## O5Ta2 [Cmmm, #65]
DFT-PBE results
energy relative to the Pmmn structure: 0.41 meV/atom